thermal ALD of Mo on Mo(110) from Mo(N(CH3)2)4, then chd, doses: 10 Pa for 2 s then 100 Pa for 10 s, with 5 s purges, chd: 1,3-cyclohexadiene by a mean-field microkinetic model on RPBE//rev-vdW-DF2 (worse than guessing on published processes) (remark: this model missed its lab check; the model has no sink for the precursor's carbon, so any that stays limits growth; saturation is unsure, as dense layers rebuild the surface; no growth of Mo, with solid Mo2C favoured; that may be false, as this functional puts deposition too far uphill) => net growth per cycle of molybdenum at a deposition temperature of 100 °C 0.00 atoms/nm², net growth per cycle of molybdenum at a deposition temperature of 200 °C 0.00 atoms/nm², net growth per cycle of molybdenum at a deposition temperature of 300 °C 0.00 atoms/nm², net growth per cycle of molybdenum at a deposition temperature of 400 °C 0.00 atoms/nm²